{"compound": "ordered Mg₀.₄Hg₀.₆S₀.₈Se₀.₂", "space_group": "I-4m2", "method": "DFT (PBEsol)", "direction-averaged hole mass mh (harmonic mean) [m_e]": 0.240, "Voigt–Reuss–Hill shear modulus [GPa]": 16.09, "E_VRH [GPa]": 44.09, "elastic stiffness coefficient c11 [GPa]": 85.85, "elastic stiffness coefficient c12 [GPa]": 35.88}